Simulation summary

| crystal | space group | case | theory | remark | surface formation energy [J m⁻²] |
|---|---|---|---|---|---|
| AlP3 | R-3m | (10-11) surface, 10.2 Å film | HSE12 | doubtful: it includes the strain energy of another functional's geometry | 0.5 |
| LaPdCuSn<sub>2</sub> (010) | #11 | slab thickness = 11.1 Å | DFT-r2SCAN | - | 1.1 |